Calculated properties

compound, space group, case, functional, remark, result
clean Ru(0001) surface, -, "C atom (in C5H4; bonded to H and 2 C, and to Ru of the surface; C-C 1.41 to 1.47 Å, C-surface Ru 2.46 Å; one of 2 alike) of the adsorbed product of the step C5H5* → C5H4* + H* (earlier: Cp is adsorbed alone), adsorbed at a surface density of 0.99 × 10¹⁴ per cm²", RPBE ΔSCF on r2SCAN+rVV10 geometries, not checked against measurements; the product may have lower forms, "core-level C 1s binding-energy shift (relative to C bonded to H and 2 C in gaseous CpH, 1.35 and 1.46 Å from its heavy neighbours, after adding the adsorbate-free surface's work function) -1.31 eV"
hydroxyl-covered monoclinic HfO2(-111) with OH densities of 2.3 nm⁻² (terminal) and 2.3 nm⁻² (bridging), -, "C atom (bonded to 3 H and O) of intact adsorbed SiMe3(OMe), adsorbed at a surface density of 0.76 × 10¹⁴ per cm²", r2SCAN ΔSCF on r2SCAN+rVV10 geometries, "not checked against measurements; at best metastable, as a reacted form is lower", core-level C 1s binding-energy shift (relative to C bonded to 3 H and O in gaseous SiMe3(OMe)) -0.30 eV; initial-state part of the C 1s shift (relative to C bonded to 3 H and O in gaseous SiMe3(OMe)) 0.98 eV; final-state (screening) part of the C 1s shift (relative to C bonded to 3 H and O in gaseous SiMe3(OMe)) -1.28 eV
cubic diamond (carbon), -, "substitutional Sb atom, charge +1, atom: C with 4 C at 1.51 to 1.57 Å, 2.6 Å from the defect", PBEsol ΔSCF on r2SCAN geometries, such values missed their lab check, binding-energy shift of the C 1s photoemission peak from its position in the defect-free material 1.01 eV
clean RuAl(110) slab, -, "C atom (in C4H10AlO; bonded to 3 H and C; one of 2 alike) of reacted AlMe2(OiPr) (split into C4H10AlO (on Al and Ru) and CH3 (on Ru)), adsorbed at a surface density of 1.00 × 10¹⁴ per cm²", r2SCAN ΔSCF on r2SCAN+rVV10 geometries, not checked against measurements; other products may be lower, "core-level C 1s binding-energy shift (relative to C bonded to 3 H and C in gaseous AlMe2(OiPr), after adding the adsorbate-free surface's work function) -0.86 eV; initial-state part of the C 1s shift (relative to C bonded to 3 H and C in gaseous AlMe2(OiPr), after adding the adsorbate-free surface's work function) 1.67 eV; final-state (screening) part of the C 1s shift (relative to C bonded to 3 H and C in gaseous AlMe2(OiPr), after adding the adsorbate-free surface's work function) -2.53 eV"
half-monolayer (2×1) phase of O in triply coordinated sites on Mo(110), -, "C atom (bonded to H, C and S; one of 2 alike) of intact adsorbed thiophene, adsorbed at a surface density of 0.89 × 10¹⁴ per cm²", r2SCAN ΔSCF on r2SCAN+rVV10 geometries, not checked against measurements, "core-level C 1s binding-energy shift (relative to C bonded to H, C and S in gaseous thiophene, after adding the adsorbate-free surface's work function) -1.14 eV; initial-state part of the C 1s shift (relative to C bonded to H, C and S in gaseous thiophene, after adding the adsorbate-free surface's work function) 1.21 eV; final-state (screening) part of the C 1s shift (relative to C bonded to H, C and S in gaseous thiophene, after adding the adsorbate-free surface's work function) -2.35 eV"
α-cristobalite SiO2 (101) with silanol number αOH = 4.9 nm⁻² (single silanols), -, "C atom (in C4H13N2Si; bonded to 3 H and N; one of 4 alike) of the adsorbed product of the step O-H* + SiH(NMe2)3 → O-SiH(NMe2)2* + HNMe2, adsorbed at a surface density of 0.61 × 10¹⁴ per cm²", PBEsol ΔSCF on r2SCAN+rVV10 geometries, not checked against measurements; the product may have lower forms, C 1s binding energy shift with respect to C bound to 3 H and one N in gaseous tris(dimethylamino)silane 0.06 eV
clean β-Ga2O3(010) surface, -, "C atom (in C5H7O2; bonded to 3 H and C; one of 2 alike) of reacted acetylacetone (enol) (split into C5H7O2 (on Ga) and H (on O)), adsorbed at a surface density of 0.73 × 10¹⁴ per cm²", PBEsol ΔSCF on r2SCAN+rVV10 geometries, "not checked against measurements; the surface is metastable, as it has a lower form; other products may be lower", ΔEB(C 1s) relative to C bound to 3 H and C (non-H neighbor at 1.50 Å) in the free Hacac molecule 0.12 eV
bare alpha-Al2O3 (0001), -, "C atom (bonded to N and 2 C; C-N 1.36 Å, C-C 1.40 to 1.41 Å) of intact adsorbed benzotriazole, adsorbed at a surface density of 0.73 × 10¹⁴ per cm²", PBEsol ΔSCF on r2SCAN+rVV10 geometries, not checked against measurements, "core-level C 1s binding-energy shift (relative to C bonded to N and 2 C in gaseous benzotriazole, 1.38, 1.40 and 1.41 Å from its heavy neighbours) -0.30 eV"
"clean (010) face of orthorhombic NiSi (Pnma, shortest axis b)", -, "C atom (in C2H5; bonded to 3 H and C; one of 2 alike) of reacted GaEt3 (split into C2H5Ga (on Ni) and 2 × C2H5 (on Si)), adsorbed at a surface density of 0.89 × 10¹⁴ per cm²", PBEsol ΔSCF on r2SCAN+rVV10 geometries, "not checked against measurements; the thin slab distorts; the surface is metastable, as it has a lower form; other products may be lower", "C 1s core-electron binding energy shift (ΔCEBE) from C bonded to 3 H and C in an isolated GaEt3 molecule, with the adsorbate-free slab's work function added -1.23 eV"
"CoSi2(111) (bare, Si-Co-Si termination)", -, "C atom (in C3H5O; bonded to 2 H and 2 C) of reacted EtCOOH (split into C3H5O (on Co and Si) and OH (on Si)), adsorbed at a surface density of 0.91 × 10¹⁴ per cm²", r2SCAN ΔSCF on r2SCAN+rVV10 geometries, not checked against measurements; other products may be lower, "core-level C 1s binding-energy shift (relative to C bonded to 2 H and 2 C in gaseous EtCOOH, after adding the adsorbate-free surface's work function) -1.79 eV; initial-state part of the C 1s shift (relative to C bonded to 2 H and 2 C in gaseous EtCOOH, after adding the adsorbate-free surface's work function) 0.55 eV; final-state (screening) part of the C 1s shift (relative to C bonded to 2 H and 2 C in gaseous EtCOOH, after adding the adsorbate-free surface's work function) -2.34 eV"
clean TiN(100) slab, -, "C atom (in C9H17HfN2; bonded to 3 H and N; one of 4 alike) of the adsorbed product of the step HfCp(NMe2)3 → Hf(C5H5)(NMe2)2* + NMe2*, adsorbed at a surface density of 0.86 × 10¹⁴ per cm²", RPBE ΔSCF on r2SCAN+rVV10 geometries, not checked against measurements; the program warned about the relaxation's electronic state; the product may have lower forms; the hole is probably overscreened in this small cell, "C 1s core-electron binding energy shift (ΔCEBE) from C attached to 3 H and one N in gaseous CpHf[N(CH3)2]3, with the surface's pre-adsorption work function φ added -1.58 eV"
clean C54 TiSi2(001) surface, -, "C atom (bonded to 3 H and Si; one of 2 alike) of intact adsorbed SiMe2(NMe2)2, adsorbed at a surface density of 0.64 × 10¹⁴ per cm²", PBEsol ΔSCF on r2SCAN+rVV10 geometries, "not checked against measurements; the thin slab distorts; the surface is metastable, as it has a lower form; the hole is probably overscreened in this small cell", binding-energy shift ΔEB of the C 1s level from that of C bound to 3 H and Si in gaseous (CH3)2Si[N(CH3)2]2 after addition of the adsorbate-free surface's work function φ -0.70 eV
clean Rh(111) surface, -, "C atom (bonded to O and Co, and to Rh of the surface; one of 2 alike) of intact adsorbed CoCp(CO)2, adsorbed at a surface density of 1.01 × 10¹⁴ per cm²", PBEsol ΔSCF on r2SCAN+rVV10 geometries, "not checked against measurements; at best metastable, as a reacted form is lower", "ΔBE(C 1s) vs. C bonded to O and Co in CpCo(CO)2(g), adsorbate-free work function added -1.86 eV"
hydroxyl-terminated hexagonal La2O3(0001) with a surface OH density of 10.0 nm⁻², -, "C atom (in C3H9Si; bonded to 3 H and Si; one of 3 alike) of the adsorbed product of the step O-H* + SiMe3(NMe2) → O-SiMe3* + HNMe2, adsorbed at a surface density of 0.83 × 10¹⁴ per cm²", HSE06 ΔSCF on r2SCAN+rVV10 geometries, "not checked against measurements; one of several forms of this termination; the surface is metastable, as it has a lower form; the product may have lower forms; a little less sure, as it converged slowly", C 1s core-level shift (CLS) from the C site with 3 H and one Si as nearest neighbors in an isolated DMATMS molecule -1.48 eV
hydrogen-passivated Si(100)-2×1 surface with a single H on every dimer atom, -, "C atom (in C7H7O; bonded to H and 2 C; one of 5 alike) of reacted benzaldehyde (turned into C7H7O (with H from the slab, on Si)), adsorbed at a surface density of 0.85 × 10¹⁴ per cm²", r2SCAN ΔSCF on r2SCAN+rVV10 geometries, not checked against measurements; other products may be lower, "core-level C 1s binding-energy shift (relative to C bonded to H and 2 C in gaseous benzaldehyde, 1.39 and 1.39 Å from its heavy neighbours) -1.69 eV; initial-state part of the C 1s shift (relative to C bonded to H and 2 C in gaseous benzaldehyde, 1.39 and 1.39 Å from its heavy neighbours) -0.41 eV; final-state (screening) part of the C 1s shift (relative to C bonded to H and 2 C in gaseous benzaldehyde, 1.39 and 1.39 Å from its heavy neighbours) -1.28 eV"
clean Si0.5Ge0.5(100)-p(2×2) with buckled dimers, -, "C atom (bonded to 3 H and C) of intact adsorbed acetic acid, adsorbed at a surface density of 0.82 × 10¹⁴ per cm²", HSE06 ΔSCF on r2SCAN+rVV10 geometries, "not checked against measurements; one random arrangement of the alloy; less sure, as electrons probably drifted into a level that the hole pulls down", C 1s core-electron binding energy shift (ΔCEBE) relative to C bound to 3 H and C in an isolated AcOH molecule -0.19 eV
"Ir(111)-(2×2)-O (θ = 1/4, fcc sites)", -, "C atom (in C2F3O2; bonded to 2 O and C) of reacted CF3COOH (split into C2F3O2 (on Ir) and H (on O)), adsorbed at a surface density of 0.98 × 10¹⁴ per cm²", PBEsol ΔSCF on r2SCAN+rVV10 geometries, not checked against measurements; other products may be lower, C 1s binding energy shift with respect to C bound to 2 O and another C in gaseous CF3COOH (adsorbate-free surface's work function added) -3.20 eV
clean NiAl(110) slab, -, "C atom (bonded to 2 C and N) of intact adsorbed aniline, adsorbed at a surface density of 1.08 × 10¹⁴ per cm²", PBEsol ΔSCF on r2SCAN+rVV10 geometries, not checked against measurements, "core-level C 1s binding-energy shift (relative to C bonded to N and 2 C in gaseous aniline, after adding the adsorbate-free surface's work function) -0.72 eV"
"bare cubic TaN(100), distorted", -, "C atom (in CH3; bonded to 3 H, and to Ta of the surface; one of 2 alike) of reacted InMe3 (split into CH3In (on Ta) and 2 × CH3 (on Ta)), coverage 0.65 per nm²", r2SCAN ΔSCF on r2SCAN+rVV10 geometries, "not checked against measurements; the thin slab distorts; the surface is metastable, as it has a lower form; the slab is probably too thin, so it may be 0.4 eV off; other products may be lower", "C 1s CLS (ref.: C bonded to 3 H and In in InMe3 gas, WF of adsorbate-free surface added) -2.35 eV; initial-state part of the C 1s shift (relative to C bonded to 3 H and In in gaseous InMe3, after adding the adsorbate-free surface's work function) -0.24 eV; final-state (screening) part of the C 1s shift (relative to C bonded to 3 H and In in gaseous InMe3, after adding the adsorbate-free surface's work function) -2.11 eV"
OH-terminated anatase TiO2(001) (4.7 terminal OH nm⁻²), -, "C atom (in C5H16NSi, which has no bond to the surface; bonded to 3 H and N; one of 2 alike) of reacted SiMe3(NMe2) (turned into C5H16NSi (with H from the slab, with no bond to the surface)), adsorbed at a surface density of 0.78 × 10¹⁴ per cm²", PBEsol ΔSCF on r2SCAN+rVV10 geometries, not checked against measurements; the real surface's full reconstruction is left out; other products may be lower, C 1s core-level shift (CLS) from the C site with 3 H and one N as nearest neighbors in an isolated DMATMS molecule 0.87 eV
HZO (HfZrO4), No. 7, "C-Al pair (C_O–Al_Zr), polar orthorhombic phase, Hf and Zr in alternate (001) planes, charge +3, on the O site with 2 Zr at 2.04 to 2.16 Å and 1 Hf at 2.13 Å, atom: C with 2 O at 1.29 to 1.31 Å and 1 Al at 1.96 Å, part of the defect", r2SCAN ΔSCF, "such values missed their lab check; less sure, as charge may have moved towards the hole", ΔEB(C 1s) relative to C_O (q = -2) 8.62 eV; core-hole screening contribution to the C 1s binding-energy shift with respect to substitutional C_O with charge -2 1.28 eV
clean InP(110) slab, -, "C atom (bonded to 2 H, C and S) of intact adsorbed EtSH, adsorbed at a surface density of 0.68 × 10¹⁴ per cm²", r2SCAN ΔSCF on r2SCAN+rVV10 geometries, not checked against measurements, "core-level C 1s binding-energy shift (relative to C bonded to 2 H, C and S in gaseous EtSH) -0.78 eV; initial-state part of the C 1s shift (relative to C bonded to 2 H, C and S in gaseous EtSH) 1.03 eV; final-state (screening) part of the C 1s shift (relative to C bonded to 2 H, C and S in gaseous EtSH) -1.81 eV"
clean Cu(111) surface, -, "C atom (bonded to N and 2 C; C-N 1.37 Å, C-C 1.40 to 1.41 Å) of intact adsorbed benzotriazole, adsorbed at a surface density of 1.14 × 10¹⁴ per cm²", r2SCAN ΔSCF on r2SCAN+rVV10 geometries, not checked against measurements, "core-level C 1s binding-energy shift (relative to C bonded to N and 2 C in gaseous benzotriazole, 1.38, 1.40 and 1.41 Å from its heavy neighbours, after adding the adsorbate-free surface's work function) -0.52 eV; initial-state part of the C 1s shift (relative to C bonded to N and 2 C in gaseous benzotriazole, 1.38, 1.40 and 1.41 Å from its heavy neighbours, after adding the adsorbate-free surface's work function) 1.96 eV; final-state (screening) part of the C 1s shift (relative to C bonded to N and 2 C in gaseous benzotriazole, 1.38, 1.40 and 1.41 Å from its heavy neighbours, after adding the adsorbate-free surface's work function) -2.48 eV"